Formula & Space group & System & Method & Remark & Result \\
\hline
nickel iridium silicide NiIr$_{3}$Si$_{2}$ & P-4m2 & - & DFT-r2SCAN & - & density 13.50 g/cm³; energy above competing phases 34 meV/atom; cohesive energy 6.43 eV/atom; states at Fermi level 0.54 per eV per atom \\
Cs$_{2}$TeO$_{4}$ (cesium tellurate) & Pnma & - & DFT-r2SCAN & - & shear modulus 7 GPa; Young's modulus 19 GPa \\
Be1 Ga2 Ge1 N4 & Pmn2$_{1}$ & - & DFT-r2SCAN & - & calculated band gap 3.15 eV \\
anti-rutile dititanium nitride & - & - & DFT-r2SCAN & - & shear modulus 123 GPa; Young's modulus 309 GPa \\
NbB3 & C2/c & - & DFT-r2SCAN & - & energy of formation -0.52 eV/atom \\
B2 Cs1 Nb1 O6 & Pmn2$_{1}$ & - & DFT-HSE06 & - & calculated band gap 4.82 eV \\
Y3CuO6 & P-1 & - & r2SCAN+U & - & bulk modulus 151 GPa \\
ruthenium silicide RuSi$_{2}$ & C2/m & - & DFT-r2SCAN & - & bulk modulus 193 GPa \\
pyrochlore yttrium pyrogermanate & - & neutral point defect $\mathrm{V_{O}}$ & DFT-HSE06 & - & change of the net moment by a vacancy 0.00 μB \\
As4Se3 & Pnma & - & r2SCAN+rVV10 & - & density 4.49 g/cm³; energy above competing phases 20 meV/atom; cohesive energy 2.98 eV/atom \\
AlV2O4 & Imma & - & DFT-r2SCAN & - & density 4.52 g/cm³; energy above competing phases 16 meV/atom; cohesive energy 6.29 eV/atom; states at Fermi level 0.16 per eV per atom \\
sodium zinc arsenide NaZnAs & P4/nmm & - & r2SCAN+rVV10 & - & shear modulus 27 GPa; Young's modulus 67 GPa \\
gallium tin fluoride GaSnF$_{7}$ & Imma & - & DFT-r2SCAN & - & calculated band gap 5.23 eV \\
In1 Mg3 N12 S6 Ti12 & P-31m & - & DFT-r2SCAN & - & energy of formation -1.59 eV/atom \\
Ga1 Ge1 Sb1 & P-3m1 & - & r2SCAN+rVV10 & - & density 5.49 g/cm³; energy above competing phases 83 meV/atom; cohesive energy 3.35 eV/atom; states at Fermi level 0.05 per eV per atom \\
Ba4Zr27InPb4 & Cmm2 & - & DFT-r2SCAN & the magnetic order is undecided & net moment 0.05 μB/atom \\
K3Mn2H2F5 & Immm & - & r2SCAN+rVV10 & - & net moment 0.00 μB/atom \\
magnesium platinum boride MgPt$_{3}$B$_{2}$ & P6$_{2}$22 & - & RPBE & - & adsorption energy of C by RPBE 2.29 eV \\
Au4 Mg1 O8 Pt1 Sc2 & C2/m & point defect $\mathrm{V_{O}}$ & the study of a defect in HSE06 (with r2SCAN's lattice and size correction) & - & defect's acceptor level by HSE06, above the valence-band top 1.11 eV; distance of the O vacancy's deepest level from a band edge, by HSE06 0.81 eV \\
manganese nitride Mn$_{3}$N & Pmma & (0 0 1) face, slab: large & RPBE & relaxed again to a c axis 7% shorter than its try's & adsorption energy of C by RPBE 1.38 eV; adsorption energy of O by RPBE -0.38 eV; adsorption energy of C less that of O by RPBE 1.76 eV \\
YHf2WRe5 & Cmcm & (101) surface & DFT-r2SCAN & - & surface energy 2.92 J/m2 \\
orthorhombic perovskite lanthanum gallate & - & ion: O, by: vacancy, directions: 3 & r2SCAN (on a learned potential's structures, which DFT didn't relax again where its forces were small, with any size correction from that potential's own relaxations) & here with no correction for the supercell's size & migration barrier for O by vacancies in all three directions 0.44 eV \\
intermetallic PdIn$_{3}$ & Cmcm & point defect $\mathrm{H_{i}}$ & revTPSS & - & change of the cell's net moment with one H atom added 0.00 μB \\
Au1 Nb2 Sb2 Si2 & P-4m2 & - & DFT-r2SCAN & - & density 8.23 g/cm³; energy above competing phases 144 meV/atom; cohesive energy 4.64 eV/atom; states at Fermi level 0.41 per eV per atom \\